Compound  Case  Theory  Remark  Result
W_2 cluster on Si(100)-(2×1) with Cl on both dimer atoms, one apiece  lowest energy found, reactions with the surface allowed  r²SCAN+rVV10  this method missed its lab check; it reacts with the surface, and a lower structure may well be missing  ΔE per atom relative to bulk metal 2.47 eV; cluster binding energy per atom with respect to atoms in vacuum (> 0 if bound) 5.89 eV
Re_6 cluster on monolayer MoS₂  putative global minimum, unreacted with the surface  rev-vdW-DF2  the same calculation in r2SCAN+rVV10 missed its lab check  ΔE per atom relative to bulk metal 2.99 eV; cluster binding energy per atom with respect to atoms in vacuum (> 0 if bound) 5.09 eV
Pd_6 cluster on the clean RuAl(110) surface  putative global minimum, unreacted with the surface  r²SCAN+rVV10  this method missed its lab check; the program warned about an electronic state; the slab's magnetism may be an artefact; this method wrongly makes the bulk metal magnetic  ΔE per atom relative to bulk metal -0.03 eV
a 4-atom Pd cluster on W(110), with half a layer of O in threefold hollows (2×1)  lowest form found, unreacted with the surface  r²SCAN+rVV10  this method missed its lab check; a larger cell may hold a lower, longer shape; rests on an intact structure that is metastable against reacting with the surface; this method wrongly makes the bulk metal magnetic  ΔE per atom relative to bulk metal 0.49 eV